At the ωB97X-D3(BJ) level, gaseous CoCl2(AsH3)⁻ (triplet, in loosely held pieces, anion of: (arsine)dichlorocobalt) shows a shortest Co-Cl distance of 2.175 Å and a Co-As distance of 3.775 Å.
At the r2SCAN+rVV10 level, one Kr atom in a-TiSi2O6 (at one cell's bottleneck, in a ring of 4 Ti, 4 Si and 8 O atoms, centred 1.81 Å from the nearest atom of the undisturbed glass, closest contact Kr to O 2.78 Å, at the transition state) (remark: a learned potential made the glass; bonds of the glass change) shows a Bader charge of Kr of 0.02 e, a largest displacement of an atom of the glass of 1.12 Å and a strain energy of the glass of 1.40 eV.